DFT results

We ran HSE06 on an added S atom (bonded to 2 Si at 2.08 to 2.42 Å with an angle of 64°; 0.2 Å into the amorphous SiO2 from the interface) at a Si dangling bond (backed by three Si, a model of the Pb1 centre) with added S (charge 0; spin moment 1 μB; 0.3 Å into the Si from the interface) in a stack of SiO2 on Si(001) (remark: one small model of the interface) and found that its IAO atomic charge of sulfur in the electronic ground state is -0.36 e.